Simulation summary

crystal & system & method & remark & κ$_{L}$ (300 K, massless defect, IFC perturbation only) [W m-1 K-1] \\
\hline
3C-SiC & N interstitial (N$_{i}$), uncharged, spin moment 1 μ$_{B}$ per defect, 1e20 defects per cm³ & PBEsol (partly with r2SCAN force constants) + T-matrix and Boltzmann transport & the same calculation in r2SCAN missed its lab check; leaves out scattering by the defect's spin or reorientation; may not be converged in the phonon mesh; from a small supercell, whose images affect the defect strongly; rough, as its distortion may be an artifact of one k-point & 205 \\